First-principles data

When a surface O atom (bonded to H, and to C of the adsorbate; 1.3 Å above the adsorbate-free surface's top heavy atom) beside reacted CO (turned into CHO2 (with OH from the slab, on In and Zn)) on amorphous InGaZnO$_4$ surface with OH at an areal density of 6.9 nm⁻² (0.86 nm⁻² coverage) is calculated with HSE06 ΔSCF on r²SCAN+rVV10 geometries (remark: its lab check passed, but had no case like this; one small patch, and a learned potential made the glass; the surface is metastable, as it has a lower form; other products may be lower), the core-level O 1s binding energy (from the vacuum level of the adsorbate-free surface, calibrated to one measured line) is 539.10 eV and the core-level O 1s binding-energy shift (relative to the substrate's own line) is 4.57 eV.